2H-stacked MoSe2 (P63/mmc) in which niobium substitutes for 4.17% of the molybdenum atoms (impurity density 6.7×10²⁰ cm⁻³), bulk layered crystal, periodic array of neutral dopants, at the undoped r2SCAN+rVV10 lattice, no spin-orbit coupling by r²SCAN on r²SCAN+rVV10 geometries (remark: not checked against measurements; the sampled k-points may miss some valleys) => EV − EF 0.250 eV, conduction band minimum relative to the Fermi level 1.217 eV
Ca-alloyed SrTiO3 perovskite with 4 Ca on the Sr sublattice per 8 formula units, one quasi-random cell, (001) film at +2% biaxial strain, space group Pm by r²SCAN+rVV10 (remark: not checked against measurements; for one orientation of the dopants) => largest oxygen shift from the ideal position 0.42 Å
gas-phase dissociation GeHEt2 → GeEt2 + H by CCSD(T)//ωB97X-D3(BJ) (remark: not checked against measurements) => bond dissociation energy at 0 K 2.33 eV
Mg and Zr co-doped wurtzite GaN (25% and 25% of cation sites, respectively), stress-free, one quasi-random Ga24Mg12Zr12N48 cell, single domain by r2SCAN (remark: not checked against measurements) => elastic constant C11 251 GPa, elastic constant C12 125 GPa, elastic constant C13 112 GPa, elastic constant C33 175 GPa, elastic constant C44 75 GPa
bare (110) face of tungsten, MoCl5 adsorbed on a full inhibitor layer of butyl(dimethylamino)dimethylsilane (bound by SiMe2(nBu)(NMe2) → SiC8H20N* + ½ H2; 2.0 per nm²), 1.48 nm² cell, gas at 10 Pa by transition-state theory on optB88-vdW//r²SCAN+rVV10 (remark: not checked against measurements; its electronic state is in doubt; the inhibitors move aside, over an unknown barrier; with estimated vibrations) => log₁₀ of the equilibrium fractional surface coverage of the undissociated molecule at 400 °C, reactions excluded 0.0
NO adsorbed on TiN(111), with a full layer of NH in the places of the next N, coverage 1.08 per nm², intact by rev-vdW-DF2 (remark: an idealized termination; a bond of the surface opens) => shortest N_ads–Ti_surf bond distance 1.93 Å
nitrided SiO2 on the (0001) and (000-1) faces of 4H-SiC, Si atom (bonded to 1 O at 1.62 Å, 2 N at 1.75 to 1.76 Å and 1 Si at 2.32 Å; 1.4 Å from the defect's centre; 2.0 Å into the amorphous SiO2 from the interface at the Si face (0001) of 4H-SiC) at an O vacancy (charge 0; 3.0 Å into the amorphous SiO2 from the interface at the Si face (0001) of 4H-SiC) in a stack by HSE06 ΔSCF (remark: atoms' shifts narrowly missed their lab check; one small model of the interface; the frozen core made Si's shifts 12% too large in test molecules) => Si 2p BE shift vs. the same atom without the defect -0.88 eV
Mo(110) slab with a p(2×1) array of O adatoms in threefold-coordinated hollows (½ monolayer), O atom (in CO; bonded to C) of reacted Mo(CO)6 (split into C5MoO5 (on Mo and O) and CO (on Mo)), coverage 0.89 per nm² by r²SCAN ΔSCF on r²SCAN+rVV10 geometries (remark: its lab check passed, but had no case like this; other products may be lower) => O 1s core-electron binding energy (CEBE) from EF on a scale anchored to one measured line 531.38 eV
am-InGaZnO4, O atom (bonded to 1 Ga and 2 Zn; 3.71 Å from the defect) at an O vacancy holding one H (charge -1; as H on metal; the missing O was bonded to 2 Ga and 1 Zn; nearest metals Ga at 1.6 Å, Zn at 1.6 Å, Ga at 1.9 Å, Zn at 3.6 Å and Ga at 3.8 Å) by HSE06 on r²SCAN geometries (remark: such values missed their lab check; a learned potential made the glass; metals trap two of the electrons, and in HSE06 such forms are almost never as stable as charge +1; includes a lasting rearrangement of the glass) => oxygen-17 quadrupolar coupling C_Q 6.36 MHz
monoclinic HfO2 (space group P2_1/c), arsenic-on-oxygen substitution, threefold O site, charge -1, As relaxed off the site, no free-carrier scattering, 1e20 defects/cm³, 300 K, relaxation-time approximation by HSE06 (partly with r²SCAN force constants) + T-matrix and Boltzmann transport (remark: the same calculation in r2SCAN missed its lab check on dopants that give free carriers; the defect's scattering is probably a little low; the host's anharmonic force constants fit less well than usual) => phonon frequency at 50% thermal conductivity accumulation 2.1 THz, cutoff phonon mean free path for 50% accumulation of κ_lat 30 nm
clean TiO2-terminated (001) surface of tetragonal SrTiO3, etch step *OH + *OH → *O + H2O(g) (H2O forming from OH and a neighbouring OH; once the site has reacted with 2 HF), 1.21 nm² cell by ωB97M-V//r²SCAN+rVV10 (remark: not checked against measurements; the initial surface may have a lower form) => activation energy Ea 1.02 eV, reverse reaction barrier with the products still adsorbed 0.17 eV, overall energy barrier, desorption included (largest energy rise from any state to any later state) 1.38 eV
CoSi (space group P2_13), nickel-on-cobalt substitution by RPBE + defect scattering theory (remark: not checked against measurements; only the initial slope, as a whole at.% may add far less; may not be converged with the cell's size) => specific residual resistivity (dilute limit) 56.5 μΩ cm per at.%
gas-phase dissociation Ta(O)Me2⁻ → Ta(O)Me⁻ + CH3 by ωB97M-V//ωB97X-D3(BJ) (remark: not checked against measurements) => fragmentation energy at 0 K 3.19 eV
NH2- and NH-covered beta-phase Si3N4(0001) (6.0 and 6.0 per nm², respectively), surface Si atom (bonded to 3 N, and to Si of the adsorbate; 1.4 Å below the adsorbate-free surface's top heavy atom) beside reacted SiF2 (turned into F2H2NSi (with NH2 from the slab, on Si)), coverage 0.67 per nm² by r²SCAN+rVV10 (remark: other products may be lower) => shortest Si–N bond length 1.71 Å, longest Si-N bond distance 1.73 Å, Si–Si bond length to the adsorbate 2.33 Å
the aqueous cleavage of the Sn-O bond of Sn(OH)3-OZn(OH)(H2O)2 (a cluster model of an oxide of In, Ga, Zn or Sn, such as IGZO or ITO) by HF2⁻, 3 further explicit waters, etchant at 1 mol/L, a path on which the metal first binds the new group by ωB97M-V/SMD//B3LYP-D4 (remark: this method missed its lab check; includes the metal's uptake of water; the metal may hold too few waters; forms with a further bridge, which can be much lower, were left out) => Gibbs free energy of the reactant complex relative to the separated reactants at 25 °C -74.3 kJ/mol, ΔG‡(TS1) vs. separated reactants (Sn–F formation, 25 °C) -62.7 kJ/mol, Gibbs free energy at 25 °C of intermediate Int1 (after the metal binds a new ligand other than water, before bond cleavage) referenced to the infinitely separated reactants -119.2 kJ/mol, Gibbs free energy change at 25 °C from the separated reactants to the second intermediate, with the bond intact and a new non-water ligand on the metal center -77.5 kJ/mol, G_rel of the 3rd TS (Sn-O bond-breaking step, T = 25 °C, zero at isolated reactants) -69.7 kJ/mol, product-complex free energy at 25 °C, referenced to the free reactants -117.7 kJ/mol
bare (111) face of copper, full inhibitor layer of 1-hexene (bound by BuCHCH2 → C6H11* + ½ H2), 1.48 nm² cell, 2.7 molecules per nm² by r²SCAN+rVV10 (remark: this method missed its lab check on layers' densities and losses; the full layer is unfavourable at 200 °C and 100 Pa) => mean reaction energy per molecule -0.25 eV, ΔE_rxn for re-adsorbing the most weakly bound molecule -0.18 eV
the reaction TaF2* → TaF* + F* on N-terminated ε-TaN(10-11) by rev-vdW-DF2 => length of the breaking Ta-F bond in the transition state 3.05 Å, abs(ν_imag) at the TS, rigid slab 55 cm^-1, net adsorbate charge at the transition state from Bader analysis 0.09 e, zero-point energy correction to the forward activation energy -0.02 eV
a-SiO2 with 4.1 surface OH sites per nm², band of the O-H stretch of OH bonded to Si (2 modes per cell) at the reacting site before the step O-H* + SiH2I2 → O-SiH2I* + HI, 1.5 nm² cell by rev-vdW-DF2 (remark: not checked against measurements; one small patch, and a learned potential made the glass) => absolute IR intensity A per cell (E-field perpendicular to the surface) 61 km/mol
3C-SiC (space group F-43m), W on Si's site by DD-RSH-CAM => zero-phonon transition energy for electron capture by the q = +2 defect 1.23 eV, Franck–Condon relaxation energy on electron trapping by the +2 charge state 0.35 eV, mean phonon energy Eph for capture of an electron by the +2 charge state 102 meV, lower bound on the Huang–Rhys factor S for electron capture in charge state +2 3.5, classical electron capture barrier for charge state +2 0.54 eV, vertical emission energy for radiative electron capture by the +2 state 0.88 eV
amorphous Al2O3 with 7.2 OH per nm², isopropoxodimethylaluminium adsorbed on a full inhibitor layer of acetylacetone (enol) (bound by Hacac + OH* → C5H7O2* + H2O; 3.6 per nm²), less one molecule per cell,, 1.11 nm² cell, gas at 10 Pa by transition-state theory on rev-vdW-DF2//r²SCAN+rVV10 (remark: not checked against measurements; a better pose may have been missed; one patch of a glass that a learned potential made; the slab has a lower form; with estimated vibrations) => log₁₀ of the equilibrium fractional surface coverage of the undissociated molecule at 250 °C, reactions excluded -7.3
Al3Sc (space group Pm-3m), free-standing (110) slab, 0.72 nm thick,, 5 atomic layers, both faces Al-terminated by r2SCAN => g(EF), electronic density of states per atom at the Fermi level 0.595 states/(eV atom)
ionizing collision of an electron with a free LuH3 molecule producing LuH2 + H⁺ + 2e by r²SCAN-D4//ωB97X-D3(BJ) (remark: not checked against measurements) => thermodynamic threshold (T = 0 K) 16.57 eV
bare (0001) face of ruthenium, reaction HfCp(NMe2)3 → Hf(C5H5)(NMe2)2* + NMe2* (HfCp(NMe2)3 = (cyclopentadienyl)tris(dimethylamido)hafnium) at a full inhibitor layer of 1,2,4-triazole (bound by triazole → C2H3N3*; 3.8 per nm²), less one molecule per cell,, 1.57 nm² cell, gas at 10 Pa by transition-state theory on optB88-vdW//r²SCAN+rVV10 (remark: not checked against measurements; an unconfirmed saddle; with estimated vibrations) => log10[k(250 °C)/s⁻¹] for the adsorbed precursor state reacting -2.2
single Mg impurity in carbon-doped silicon oxide (SiCOH) with 25% CH2 bridging, charge +1, mean over cells' lowest sites by r2SCAN (remark: the glass is a bond-switching model) => Bader partial charge of magnesium 1.07 e, net spin moment 1 μ_B
thermal ALD of RuSi on Ru/Si-terminated CsCl-type RuSi(110) from Ru(Me-amd)2(CO)2, then SiH2I2, doses: 10 Pa for 2 s then 100 Pa for 10 s, with 5 s purges, Me-amd: N,N'-dimethylacetamidinate by a mean-field microkinetic model on rev-vdW-DF2 (worse than guessing on published processes) (remark: this model missed its lab check; growth from the precursor alone may be false; the model has no sink for the precursor's carbon, so any that stays limits growth; some by-products' volatility is assumed; saturation is unsure, as dense layers rebuild the surface; by-products leave only because the model's crowding weakens their binding; self-limited growth, off the film's composition, with solid Si3N4 favoured; the precursor alone deposits more if its residues can form a compound) => net growth per cycle of ruthenium at a deposition temperature of 400 °C 0.50 atoms/nm², net growth per cycle of silicon at a deposition temperature of 400 °C 0.75 atoms/nm²
TiSi2(131) surface step TiI3(ad) → TiI2(ad) + I(ad) (Strukturbericht C54, Si/Ti-terminated, cell edges a < b < c) by rev-vdW-DF2 (remark: this method puts whole depositions too far uphill) => ΔE of reaction with adsorbates at infinite separation -0.24 eV
Si4O5N2 in non-crystalline form, one He atom, at one cell's bottleneck, in a ring of 6 Si, 1 N and 5 O atoms, centred 2.13 Å from the nearest atom of the undisturbed glass, closest contact He to O 2.27 Å by r²SCAN+rVV10 (remark: not checked against measurements; a learned potential made the glass) => overall permeation barrier along the optimal minimum-energy path (MEP) through the glass, referenced to the isolated gas species 0.37 eV, energy barrier for diffusion along the easiest path through the glass (highest point minus lowest-energy site) 0.41 eV, ΔZPE (permeation barrier) 0.05 eV
wurtzite GaN with Ca on 8.33% of the cation sites and Hf on 8.33% of the cation sites, stress-free, one quasi-random Ga40Ca4Hf4N48 cell by r2SCAN (remark: not checked against measurements) => cell length a 3.270 Å, lattice parameter c 5.236 Å
In-Zn-O in the amorphous phase (In:Zn at. ratio 1:2), Zn atom (neighbours O at 1.85, 1.88 and 1.95 Å; nearest metal Zn at 2.90 Å; 2.43 Å from the defect) at an O vacancy (charge +2; the missing O was bonded to 2 In and 2 Zn; nearest metals In at 2.2 Å, Zn at 2.3 Å, Zn at 2.4 Å, In at 2.6 Å and Zn at 3.4 Å) by r2SCAN (remark: not checked against measurements; a learned potential made the glass; includes a lasting rearrangement of the glass; without the cell's charged background, about 0.2 eV higher per unit of positive charge; with the core hole its sign may differ) => initial-state chemical shift of the Zn 1s binding energy from its mean in the defect-free film 1.38 eV, initial-state contribution to the Zn 1s binding energy shift, referenced to the same atom with no defect present 1.10 eV
amorphous multicomponent oxide with In, Ga and Zn cations in a mole ratio of 2:1:1, Ga atom (bonded to 4 O; 2.80 Å from the defect) at an O vacancy holding two H (charge +2; as one H on metal and a hydroxyl; the missing O was bonded to 2 Ga and 1 Zn; nearest metals Ga at 1.8 Å, Ga at 1.9 Å, Zn at 2.1 Å, Ga at 2.5 Å and Ga at 3.7 Å) by HSE06 on r²SCAN geometries (remark: such values missed their lab check; a learned potential made the glass) => ⁷¹Ga quadrupole coupling C_Q (eQV_zz/h) 22.0 MHz
gas-phase reaction AlH3(NMe3) + HF → AlH2F(NMe3) + H2 by CCSD(T)//PBE0-D3(BJ) (remark: not checked against measurements; the reactants first form a complex; the barrier from the reactants' complex may be much higher) => one-step enthalpic barrier at 298 K, measured from the isolated reactants 3.2 kJ/mol
A-type La2O3, interstitial nitrogen by r2SCAN (remark: the guest may have taken a host atom's site) => net atomic charge of N from Bader analysis, defect charge state -3 -1.83 e